DFT results

Crystal & Symmetry & Theory & Remark & net magnetization [μB per atom] \\
\hline
GaPt$_2$AsS$_2$ & P2$_1$, no. 4 & HSE06 hybrid DFT & - & 0.0 \\
calcium-ferrite-type Ga$_2$CaO$_4$ & - & r2SCAN0 & - & 0.0 \\
La$_2$LiGe$_6$ & Amm2, no. 38 & r2SCAN meta-GGA & - & 0.0 \\
MgAs$_2$Te$_4$ & R-3m, no. 166 & vdW-DF-cx & - & 0.0 \\
ReScC$_2$ & P6$_3$/mmc, no. 194 & r2SCAN meta-GGA & - & 0.0 \\
Tc$_{16}$Zr$_4$MgSc$_3$ & P3m1, no. 156 & r2SCAN meta-GGA & - & 0.0 \\
HgMgAs$_8$ & C222$_1$, no. 20 & r2SCAN meta-GGA & - & 0.0 \\
K$_2$Ge$_2$O$_3$ & I2$_1$3, no. 199 & r2SCAN+rVV10 & - & 0.0 \\
Sn4Sb2Te & R-3m & r2SCAN meta-GGA & - & 0.0 \\
ZnTeSe$_2$ & I-43m, no. 217 & r2SCAN meta-GGA & - & 0.0 \\
PdTbAs & P6$_3$mc, no. 186 & r2SCAN meta-GGA & 4f moments left out & 0.0 \\
BeB2O4 & Cc & r2SCAN meta-GGA & - & 0.0 \\
W$_2$TaHfC & P4/mmm, no. 123 & DFT (PBEsol) & - & 0.0 \\
Ca$_2$OCl$_2$ & P2$_1$/c, no. 14 & r2SCAN meta-GGA & - & 0.0 \\
Be$_{17}$Ti$_2$ & R-3m, no. 166 & r2SCAN meta-GGA & - & 0.0 \\
layered lithium cobaltate & R-3m, no. 166 & r2SCAN+U+rVV10 & - & 0.0 \\